DFT results

Formula; Space group; Case; Method; Result
Tl2SnAs2Se6; No. 147; -; HSE06 with spin-orbit coupling where it matters, at 300 K; "HSE06 hole DOS mass 3.27 m0; electron density-of-states effective mass (HSE06) 0.35 m0"
Rb2CdSnO4 (rubidium cadmium tin oxide); No. 82; -; HSE06 with spin-orbit coupling where it matters, at 300 K; HSE06 hole DOS mass 2.40 m0
BiIrS (bismuth iridium sulfide); No. 198; -; HSE06 with spin-orbit coupling where it matters, at 300 K; HSE06 hole DOS mass 1.30 m0
RbPO3; No. 14; -; HSE06 with spin-orbit coupling where it matters, at 300 K; HSE06 hole DOS mass 12.12 m0
InGaS3 (indium gallium sulfide); No. 169; -; HSE06 with spin-orbit coupling where it matters, at 300 K; HSE06 hole DOS mass 5.69 m0
InGa2N3 (indium gallium nitride); No. 36; -; hybrid DFT (HSE06); "HSE06 hole DOS mass 1.97 m0; HSE06 hole complexity factor 1.7; HSE06 hole effective mass along the lightest direction 1.31 m0; HSE06-calculated hole mass mh along the highest-mass direction 1.56 m0; minimum same-k energy spacing between the topmost valence band and the next near the valence band maximum in HSE06 0.01 eV; assured HSE06 complexity factor for holes 1.7"
Ca4ZnO5; I4; -; HSE06 with spin-orbit coupling where it matters, at 300 K; "HSE06 hole DOS mass 12.46 m0; electron density-of-states effective mass (HSE06) 0.42 m0"
AgRhS2 (silver rhodium sulfide); No. 166; -; HSE06 with spin-orbit coupling where it matters, at 300 K; HSE06 hole DOS mass 5.92 m0
CdGa4As4S; No. 160; carriers: holes; HSE06 with spin-orbit coupling where it matters, at 300 K; HSE06 hole DOS mass 0.43 m0
ZnBeTe2 (zinc beryllium telluride); No. 115; -; HSE06 with spin-orbit coupling where it matters, at 300 K; HSE06 hole DOS mass 0.35 m0
pyrite-type RuS2; Pa-3; -; HSE06 with spin-orbit coupling where it matters, at 300 K; HSE06 hole DOS mass 9.21 m0
BiSbTeSe2; No. 160; -; HSE06 with spin-orbit coupling where it matters, at 300 K; HSE06 hole DOS mass 0.60 m0